With r2SCAN+rVV10, we obtain for Hg₂Cd₂ZnSe₅ (I4̄m2) an energy above hull (E_hull) of 23 meV/atom, a cohesive energy Ec of 2.47 eV/atom, a density ρ of 6.60 g/cm^3 and an E_form (SOC) of -0.539 eV/atom.